First-principles data

We ran PET-OMAD-S (machine-learned potential) on hexagonal Ti₄GaSn (P6̄m2, no. 187) (-1.5% equibiaxial strain in (112̄0)) (remark: without LO-TO splitting) and found that its highest zone-center phonon frequency is 321 cm-1.